Calculated properties

Formula; Case; Method; Remark; log10(R_Ru(0001)/R_AlN) for uptake at 150 °C; log10(R_Ru(0001)/R_AlN) for uptake at 250 °C; log10(R_Ru(0001)/R_AlN) for uptake at 350 °C
bare ruthenium (0001) substrate compared with AlN(0001) whose uppermost Al sites are 75% NH2-capped and 25% NH3-capped; "initial uptake of tricarbonyl(trimethylenemethane)ruthenium after the inhibitor (dimethylamino)trimethylsilane (100 Pa; a full layer wherever it stays), precursor at 10 Pa"; transition-state theory on rev-vdW-DF2//r2SCAN+rVV10 (no better than guessing on published processes); "this method missed its lab check on sticking probabilities; first steps on ideal surfaces, not a film's selectivity; this approach missed its lab check on selectivity; uptake on AlN may be too low; uptake on Ru(0001) is rough"; 1.5; 0.9; 0.4